- WCrPN (P3m1): WC (remark: doubtful: it includes the strain energy of another functional's geometry) energy of mixing from WCrN2 and WCrP2 in the P3m1 structure 143.5 meV/atom